Computed values

Calculations on CaAt2 (calcium astatide) in P-3m1 (under biaxial strain of +2% in the (0001) plane) with MS1 yield a hole effective mass (harmonic mean over directions) of 0.627 m_e.
Calculations on MgHg2ZnTe4 in R3m with HSE06 yield a density of states within about 0.2 eV of the Fermi energy of 0.349 states/eV per atom.